{"formula": "K5As2O4N9", "sg": "P1, triclinic", "case": "gap: HSE06, wavelength: 589, thickness: 500", "xc": "r2SCAN+rVV10 with independent particles and HSE06's gap, at long wavelengths", "static refractive index in the independent-particle approximation": 1.74, "zero-frequency birefringence at the independent-particle level": 0.496}
{"formula": "PtThLu", "sg": "Cmcm, orthorhombic", "xc": "r2SCAN meta-GGA", "E_f [eV per atom]": -0.84}
{"formula": "Ni4NbSb", "sg": "F-43m, cubic", "xc": "GGA-PBE", "magnetization M [Bohr magnetons per atom]": 0.00}
{"formula": "EuPSO7", "sg": "P1, triclinic", "xc": "r2SCAN meta-GGA", "crystal density [g/cc]": 3.63, "decomposition energy (negative if stable) [meV/atom]": 56, "cohesive energy (E_coh) [eV per atom]": 5.09}
{"formula": "CoFe5B2", "sg": "C2/m, monoclinic", "xc": "r2SCAN meta-GGA", "V/N [Å³/atom]": 10.0}
{"formula": "CuK3C4", "sg": "Pbam, orthorhombic", "xc": "r2SCAN meta-GGA", "E_f [eV per atom]": 0.22}
{"formula": "MnNiCl4", "sg": "P2/m, monoclinic", "xc": "GGA-PBE", "V/N [Å³/atom]": 25.1}
{"formula": "TaCrO4", "sg": "P2_1/c, monoclinic", "xc": "r2SCAN+U", "crystal density [g/cc]": 7.52}